{"compound": "hexagonal boron nitride", "system": "antisite nitrogen on the boron sublattice, at the measured lattice, charge +1, spin 1/2, about D3h symmetry, nucleus: B with 3 N at 1.44 to 1.46 Å, 5.0 Å from the atom with the most spin, mean of 6 alike", "method": "DD-PBE0 on HSE06 geometries", "isotropic hyperfine parameter a for ¹¹B [MHz]": -0.41, "¹¹B anisotropic hyperfine constant b (A∥ = a + 2b) [MHz]": 0.18, "¹¹B quadrupolar coupling constant C_Q [MHz]": 3.71, "Voronoi atomic spin population ρ [electrons]": 0.000}